SrLa4Ag5, (110) surface slab, about 8 Å thick; r²SCAN; work function: 2.9 eV
TiNbSi4 (C2/m, #12), (001)-oriented surface, 21.5 Å film; PBEsol; work function: 4.5 eV